Simulation summary

At the DFT-PBEsol level, NaBiV$_2$O$_7$ (C2) shows a V/N of 15.0 Å³/atom.